Computed values

Within GGA-PBEsol, Sr6AgIn [Fmmm] (remark: doubtful: it relaxed to a cell whose proportions differ from the given one's by over 8%) is found to have a density of states within about 0.4 eV of the Fermi level of 0.966 states/eV per atom.
A Nb-for-vanadium substitution (Nb_V) in L12 VCo3 (substituted fraction x = 1/8) was studied in r²SCAN+SOC, where its density of states within about 0.4 eV of the Fermi level equals 0.805 states/eV per atom.
Within r²SCAN, NbNi6In [P4/mmm, tetragonal] is found to have a density of states within about 0.4 eV of the Fermi level of 0.421 states/eV per atom.
A Zr-for-Ta substitution (ZrTa) (next to 8 Ta) in Ta8Pt [Fmmm, orthorhombic] (substituted fraction x = 1/32) was studied in HSE12s, where its density of states within about 0.4 eV of the Fermi level equals 0.748 states/eV per atom.